Simulation summary

Formula  Symmetry  System  Functional  Remark  Result
ZrO2/SiO2 on a (001)-oriented silicon substrate  -  Si atom (bonded to 3 Si at 2.39 to 2.44 Å; 0.0 Å from the defect's centre; 0.2 Å into the Si from the Si/SiO2 interface at the channel's upper face) at a Si dangling bond (backed by three Si) (charge -1; 0.2 Å into the Si from the Si/SiO2 interface at the channel's upper face) in a stack  PBEsol ΔSCF on HSE06 geometries  atoms' shifts narrowly missed their lab check; one small model of the interface; the frozen core made Si's shifts 12% too large in test molecules  XPS binding-energy shift of Si 2p from the same atom's defect-free value -1.23 eV; ΔEB^initial(Si 2p) vs. the same atom without the defect -0.98 eV; Si 2p ΔBE, final-state part (with defect minus without, same atom) -0.25 eV
wurtzite GaN  P63mc  Si on Ga's site next to a vacancy of Ga, net spin 2 μB at charge 0 and 1 μB at charge -1  r2SCAN meta-GGA  the spin is unsure  mass-weighted displacement ΔQ between charge states 0 and -1 1.30 amu^½ Å; ΔR_max between charge states 0 and -1 0.08 Å
an N vacancy near the interface of Si2N2O on Si(001)  -  2.4 Å into the amorphous Si2N2O from interface 1, at a site bonded to 3 Si  HSE06 hybrid DFT  one site in one model; a metastable level; this method missed its lab check; includes rebonding  energy level above the valence band of silicon for a vertical change of charge state from -1 to 0 -0.01 eV; reorganisation energy released in charge state 0 after vertical charge transition from -1 0.82 eV; mass-weighted displacement ΔQ between charge states 0 and -1 2.5 amu^½ Å
a regular Si-O bond near the interface of amorphous Y2O3 on amorphous SiO2  -  0.7 Å into the amorphous SiO2 from interface 1, total charge 0, reaction: Si-O + H2 → Si-H + H-O  r²SCAN+rVV10  one path at one site in one model; may include a change elsewhere in the stack; not checked against measurements  ΔEIS vs. neutral site + H2(g) 0.28 eV; saddle-point energy relative to the neutral site and H2 at infinite separation 1.59 eV; FS energy referenced to the separated reactants, neutral site and gas-phase H2 0.20 eV